Simulation summary

r2SCAN predicts that monoclinic Ca3MgCu in P2_1/m has a density of states at the Fermi energy of 0.79 per eV per atom.
r2SCAN gives monoclinic CrNi3P4 in Pm a density of states at the Fermi energy of 0.35 per eV per atom.
r2SCAN predicts that cubic ScCuAuAl in F-43m has a density of states at the Fermi energy of 0.38 per eV per atom.
r2SCAN gives orthorhombic YAg6Al6 in Immm a density of states at the Fermi energy of 0.27 per eV per atom.
r2SCAN gives tetragonal Y2Hf2Sn2N in I4/mmm a density of states at the Fermi energy of 0.69 per eV per atom.
r2SCAN gives monoclinic Y6PN2S3 in C2/m a density of states at the Fermi energy of 0.28 per eV per atom.
r²SCAN+rVV10 gives trigonal BiPt2Se3 in P-3m1 a density of states at the Fermi energy of 0.39 per eV per atom.
r²SCAN+rVV10 gives Ba5GaI5 in C2/m a density of states at the Fermi energy of 0.21 per eV per atom.
r2SCAN predicts that monoclinic Sc2MnGeSi in C2/m has a density of states at the Fermi energy of 0.35 per eV per atom.
r2SCAN predicts that cubic NiCuP in F-43m has a density of states at the Fermi energy of 0.55 per eV per atom.
r2SCAN predicts that hexagonal Zr4SbN2S in P-6m2 has a density of states at the Fermi energy of 0.31 per eV per atom.
r2SCAN predicts that tetragonal Mg9InAl2 in P4/mmm has a density of states at the Fermi energy of 0.40 per eV per atom.